DFT results

| crystal | case | theory | remark | result |
|---|---|---|---|---|
| a free-standing (101) film of 8 cation layers cut from polar orthorhombic (Pca21) ZrO2 | polar axis c, with 1 HF taken up on each face per 37 Å² cell | r²SCAN+rVV10 | not checked against measurements; it may have no barrier to the lower form; only metastable | effective coordination number CN_eff for cation plane 1, starting from the surface with positive polarization charge 5.8; effective coordination number CN_eff for cation plane 2, starting from the surface with positive polarization charge 6.2; effective coordination number CN_eff for cation plane 3, starting from the surface with positive polarization charge 6.5; effective coordination number CN_eff for cation plane 4, starting from the surface with positive polarization charge 6.4; effective coordination number CN_eff for cation plane 5, starting from the surface with positive polarization charge 6.4; effective coordination number CN_eff for cation plane 6, starting from the surface with positive polarization charge 6.5 |
| RuO2/o-Hf0.5Zr0.5O2/RuO2 stack in short circuit ((001)-oriented Pca2_1 film, O-terminated (100) electrodes) | 8 cation planes thick, ordered alloy, rutile RuO2 strained to fit the film, abrupt single-domain model, polarization counted from cubic fluorite, with 1/2 O removed and 1/2 F added for each outermost cation at its top interface, polarized toward the top interface | HSE06 band edges on the r²SCAN+rVV10 line-up | this method missed its lab check; an electrode reconstructed | conduction-band offset from the electrode Fermi level (P away from the interface) 4.03 eV; EC − EF at the interface that the polarisation points towards 2.62 eV; Φp (P pointing away from the interface) 1.72 eV; Φp (P pointing toward the interface) 3.13 eV |
| V_O near the SiO2/Si0.75Ge0.25(110) interface, Si0.75Ge0.25 strained to Si | 0.1 Å into the Si0.75Ge0.25 from interface 1, total charge 0, reaction: Si-Si + H2 → Si-H + H-Si | r²SCAN | one path at one site in one model; only H's modes are counted; not checked against measurements | change in forward barrier height due to zero-point energy, for hydrogen 0.030 eV; ΔZPE of the forward barrier for D 0.022 eV; ΔZPE of the reverse barrier with hydrogen -0.069 eV; zero-point energy correction to the reverse barrier for deuterium -0.049 eV; zero-point energy contribution to ΔE of reaction, with hydrogen 0.099 eV; reaction-energy shift from zero-point motion for ²H 0.070 eV |
| interstitial H near the interface of Al2O3 on In0.5Ga0.5As(110) | 0.1 Å into the amorphous Al2O3 from interface 2, the lower (110) face of In0.5Ga0.5As against Al2O3, bonded to 1 As at charge +1, bonded to 1 As at charge -1 | HSE | one site in one model; one charge is only metastable; this method missed its lab check | (+1/0) charge transition level above the VBM of In0.5Ga0.5As 1.38 eV; energy from the +1/0 defect transition level up to the In0.5Ga0.5As CBM -0.86 eV; (+1/0) charge transition level above the VBM of amorphous Al2O3 4.66 eV; trap level (+1/0) below EC of a-Al2O3 0.78 eV |